When SrLa2Re4O12 in Pm is calculated with r²SCANh, the largest atomic moment is 1.23 μB, the magnetisation is 0.00 T and the lead of parallel spins over the best other order is -420 meV per magnetic atom.
We ran r²SCAN+rVV10 on CuZrSbO5 in No. 160 and found that its volume is 11.5 Å³ per atom.
We ran DFT-HSE06 on Ti2VO5 in Cc and found that its magnetic moment is 0.00 μB per atom.
We ran r²SCAN+rVV10 on BiHg3SeS3Br in No. 6 and found that its calculated band gap is 1.11 eV.
We ran DFT-r2SCAN on BaNi2Cu2Au2ZnSn2 in No. 187 and found that its magnetic moment is 0.00 μB per atom.
When KMoO2 in R-3m is calculated with r²SCAN+U, by a search for non-collinear orders, the net moment with spins free to turn is 0.00 μB per formula unit.
We ran r²SCAN+U on Zn3MnO4 in No. 156 and found that its formation energy is -1.77 eV per atom.
We ran DFT-r2SCAN on BaNiTe3 in No. 62 and found that its formation energy is -0.84 eV per atom.
When NiTiMoO6 in No. 60 is calculated with r²SCAN+U, the formation energy is -2.18 eV per atom.
We ran DD-RSH-CAM on potassium cyanide (KCN) in No. 99 and found that its calculated band gap is 8.93 eV.
When BeCrN2 in No. 160 is calculated with DFT-r2SCAN, the calculated least direct gap is 1.21 eV.
We ran DFT-r2SCAN on AuAlWO6 in No. 12 and found that its calculated band gap is 1.20 eV.